DFT results

Q: What does PBEsol ΔSCF on r2SCAN+rVV10 geometries give for a surface N atom (bonded to 3 H and Si; donating 2 H bonds to N, donating an H bond to O; level with the adsorbate-free surface's top heavy atom) beside reacted acetylacetone (enol) (split into C5H7O2 (with no bond to the surface) and H (on N)) on β-Si₃N₄(101̄0) termination carrying 4.5 NH₂ + 4.5 NH per nm² (surface coverage 0.76 nm⁻²) (remark: its lab check passed, but had no case like this; other products may be lower)?
A: The N 1s core ionization energy (relative to the vacuum level of the surface with no adsorbate, calibrated using one experimental peak) is 404.14 eV and the binding energy offset of the nitrogen 1s photoemission peak from the substrate's own peak is 2.67 eV.

Q: What does HSE06 ΔSCF on r2SCAN+rVV10 geometries give for an N atom (in C4H12N2Zr; bonded to 2 C and Zr; accepting an H bond from O) of the adsorbed product of the step O-H* + O-Zr(NMe2)3* → (O)2Zr(NMe2)2* + HNMe2 (earlier: Zr(NMe2)4 binds at O-H and loses NMe2 as HNMe2) on OH-terminated m-ZrO₂(1̄11) (4.5 bridging OH nm⁻²) (surface coverage 0.75 nm⁻²) (remark: its lab check passed, but had no case like this; the product may have lower forms)?
A: The N 1s core ionization energy (relative to the vacuum level of the surface with no adsorbate, calibrated using one experimental peak) is 402.34 eV.